Task: estimate the r2SCAN result for B2 RhGa (110) (6.4 Å thick film).
Answer: E$_{surf}$ 1.4 J/m^2

Task: estimate the PBEsol result for HfMoO$_{4}$ (100) (Cmmm) (10.0 Å thick film).
Answer: E$_{surf}$ 1.2 J/m^2

Task: estimate the r2SCAN result for KSnH (010) (P2$_{1}$/m) (11.4 Å thick film).
Answer: E$_{surf}$ 0.4 J/m^2

Q: What does HSE06 give for copper germanium sulphide (010) (Imm2) (11.0 Å thick film) (remark: doubtful: it includes the strain energy of another functional's geometry)?
A: The E$_{surf}$ is 0.3 J/m^2.

Task: estimate the PET-MAD-S 1.6 (machine-learned potential) result for KRhSe$_{2}$ (11$\bar{2}$0) (R$\bar{3}$m) (3.9 Å thick film).
Answer: E$_{surf}$ 0.5 J/m^2

Task: estimate the PBEsol result for the (001) surface of β-OsP4 (P-1) (11.7 Å film).
Answer: E$_{surf}$ 1.9 J/m^2

Task: estimate the r2SCAN result for Ti$_{6}$Ni$_{2}$N (110) (C2/m) (11.4 Å thick film).
Answer: E$_{surf}$ 2.4 J/m^2

Task: estimate the r2SCAN result for CdGeTeO$_{6}$ (11$\bar{2}$0) (P312) (7.6 Å thick film).
Answer: E$_{surf}$ 1.5 J/m^2

Q: What does PBEsol give for In$_{3}$P$_{2}$As (100) (C2) (12.6 Å thick film)?
A: The E$_{surf}$ is 0.6 J/m^2.

Task: estimate the PBEsol result for HfNbIn (110) (I4mm) (12.5 Å thick film).
Answer: E$_{surf}$ 1.8 J/m^2

Task: estimate the PET-OMAD-S (machine-learned potential) result for Pt$_{6}$Ag$_{5}$ (100) (C2/m) (14.7 Å thick film).
Answer: E$_{surf}$ 1.8 J/m^2

Q: What does HSE06 give for Ba$_{4}$Sr$_{4}$Ca$_{5}$ (100) (I4/m) (14.8 Å thick film) (remark: doubtful: it includes the strain energy of another functional's geometry)?
A: The E$_{surf}$ is 0.4 J/m^2.

Q: What does HSE06 give for Mo$_{2}$RhNi (110) (Pmmm) (8.8 Å thick film) (remark: doubtful: it includes the strain energy of another functional's geometry)?
A: The E$_{surf}$ is 2.6 J/m^2.

Q: What does PET-OMAD-S (machine-learned potential) give for the (010) surface of Y2Hf2N3 (C2/m) (6.7 Å film)?
A: The E$_{surf}$ is 1.9 J/m^2.

Q: What does r2SCAN give for Fr$_{2}$RbNbTe$_{4}$ (100) (I$\bar{4}$2m) (9.2 Å thick film) (remark: doubtful: the cells may differ in a second way, such as a distortion that only some of them made, so their differences needn't come from the stated change)?
A: The E$_{surf}$ is 0.1 J/m^2.

Task: estimate the HSE03 result for Y$_{3}$Ag$_{2}$In (110) (P4/mmm) (7.6 Å thick film) (remark: doubtful: it includes the strain energy of another functional's geometry).
Answer: E$_{surf}$ 1.0 J/m^2

Task: estimate the MACE-MPA-0 (machine-learned potential) result for Hf$_{5}$Ru$_{4}$Ni (110) (P4/mmm) (9.0 Å thick film).
Answer: E$_{surf}$ 1.9 J/m^2

Q: What does PBEsol give for Hf$_{3}$Rh$_{2}$NiGa$_{3}$ (10$\bar{1}$0) (P$\bar{6}$2m) (12.3 Å thick film)?
A: The E$_{surf}$ is 2.3 J/m^2.

Q: What does HSE06 give for KLaSSe (11$\bar{2}$0) (R3m) (4.3 Å thick film)?
A: The E$_{surf}$ is 0.5 J/m^2.

Task: estimate the HSE06 result for the (010) surface of Au2Ag7Ga2 (C2/m) (8.0 Å film) (remark: doubtful: it includes the strain energy of another functional's geometry).
Answer: E$_{surf}$ 1.0 J/m^2

Task: estimate the WC result for Pt$_{5}$NiGe$_{3}$ (010) (Amm2) (11.5 Å thick film) (remark: doubtful: it includes the strain energy of another functional's geometry).
Answer: E$_{surf}$ 1.5 J/m^2

Q: What does MS1 give for molybdenum diarsenide (100) (Cmc2$_{1}$) (9.7 Å thick film) (remark: doubtful: it includes the strain energy of another functional's geometry)?
A: The E$_{surf}$ is 1.9 J/m^2.

Task: estimate the HSE12s+SOC result for HfWN (11$\bar{2}$0) (P3m1) (6.2 Å thick film) (remark: doubtful: it includes the strain energy of another functional's geometry).
Answer: E$_{surf}$ 2.5 J/m^2

Q: What does PBEsol give for the (100) surface of ZrPt2Si2 (P4/nmm) (7.8 Å film)?
A: The E$_{surf}$ is 1.9 J/m^2.